Computed values

When Pb2SO5 in C2/m (+1% biaxial strain in the (001) plane) is calculated with PW91, the elastic strain energy is 0.539 meV per atom and the mean in-plane stress σ_∥ (positive = tensile) is 0.731 GPa.
When GaAlO3 in R3c (+3% uniaxial strain along [0001], other dimensions held) is calculated with SevenNet-l3i5 (machine-learned potential), the elastic strain energy is 9.577 meV per atom and the uniaxial stress (+ tensile, − compressive) is 10.77 GPa.
When rhombohedral Co7NiSi8 (cobalt nickel silicide) in R3, #146 (ε_biax = +1.5% in the (0001) plane, all other strains zero) is calculated with PET-OMat-S (machine-learned potential), the elastic strain energy is 7.352 meV per atom and the mean in-plane stress σ_∥ (positive = tensile) is 6.995 GPa.
We ran CHGNet 0.3.0 (machine-learned potential) on SnCSi2O8 in C2 (+1.5% biaxial strain in the (010) plane) and found that its elastic strain energy is 1.015 meV per atom and its mean in-plane stress σ_∥ (positive = tensile) is 0.860 GPa.
We ran PET-OMat-S (machine-learned potential) on monoclinic BaNCTeCl in P2_1/m, #11 (ε_biax = +2.4% in the (100) plane, all other strains zero) and found that its elastic strain energy is 3.267 meV per atom and its mean in-plane stress σ_∥ (positive = tensile) is 0.701 GPa.
We ran MACE-MPA-0+D3(BJ) (machine-learned potential) on trigonal MgZn2O3 (magnesium zinc oxide) in P3m1, #156 (biaxially strained by -4.5% in the (10-10) plane) and found that its elastic strain energy is 25.17 meV per atom and its mean in-plane stress σ_∥ (positive = tensile) is -7.176 GPa.
When trigonal Hg2SSe in P3m1, #156 (+1.5% uniaxial deformation along [0001]) is calculated with PBE, the elastic strain energy is 1.174 meV per atom and the uniaxial stress (+ tensile, − compressive) is 0.878 GPa.
When rhombohedral CdNiO2 (cadmium nickel oxide) in R-3m, #166 (biaxially strained by -1.2% in the (0001) plane) is calculated with PET-OMat-S (machine-learned potential), the elastic strain energy is 2.769 meV per atom and the mean in-plane stress σ_∥ (positive = tensile) is -3.245 GPa.
When trigonal CdZn3S4 (cadmium zinc sulfide) in P3m1, #156 (biaxially strained by +3% in the (0001) plane) is calculated with Stillinger-Weber (force field), the elastic strain energy is 17.25 meV per atom and the mean in-plane stress σ_∥ (positive = tensile) is 4.395 GPa.
We ran GFN1-xTB (tight binding) on monoclinic InGa3N4 (indium gallium nitride) in Cm, #8 (biaxially strained by +1% in the (100) plane) and found that its elastic strain energy is 1.606 meV per atom and its mean in-plane stress σ_∥ (positive = tensile) is 1.808 GPa.
When Sn2PtS5Se in P3m1 (+1% uniaxial strain along [0001], other dimensions held) is calculated with PBE+D3(BJ), the elastic strain energy is 0.061 meV per atom and the uniaxial stress (+ tensile, − compressive) is 0.300 GPa.
We ran LDA on a 2D slab of SnS (tin sulfide) (biaxial in-plane strain ε = +1.5%) and found that its elastic strain energy is 2.895 meV per atom and its average in-plane stress σ_2D (+ tensile, − compressive) is 0.775 N/m.